low-density a-InGaZnO4 (ρ = 5.53 g/cm³), O atom (bonded to 1 Ga and 2 Zn at 1.86 to 2.00 Å), undefected host, quenched structure no. 5 by LAK on r²SCAN geometries (remark: such values missed their lab check; a learned potential made the glass) → ¹⁷O quadrupole coupling constant (C_Q) 2.96 MHz
the gas-phase dissociative electron attachment e⁻ + Ir(SiH3)(CO)4 → Ir(CO)4 + SiH3⁻ by r²SCAN-D4//ωB97X-D3(BJ) (remark: not checked against measurements) → thermochemical reaction threshold ΔE(0 K) 1.45 eV
monoclinic Ga2O3, Cr(Ga), charge +2, spin 1/2, on the Ga site with 4 O at a mean 1.84 Å, about Cs symmetry, nucleus: Cr with 4 O at 1.67 to 1.71 Å, part of the defect and with the most spin by DD-PBE0 on HSE06 geometries (remark: not checked against measurements) → CQ(⁵³Cr) 15.0 MHz
polar orthorhombic (Pca21) Hf0.5Zr0.5O2 with Gd on 12.5% of the cation sites and compensating vacancies on 3.12% of the O sites, (001) film, biaxial strain ε = 0%, one quasi-random cation arrangement in a Hf14Zr14Gd4O62 cell by r2SCAN (remark: not checked against measurements) → average low-frequency dielectric constant at constant strain 24.6, out-of-plane static relative permittivity of the film, strain-clamped 27.8, one third of the trace of the optical dielectric tensor 4.73, εa at fixed strain (static, long axis) 20.9, low-frequency dielectric constant along [010], clamped cell 25.0, static dielectric constant along the polar c axis at fixed strain 27.8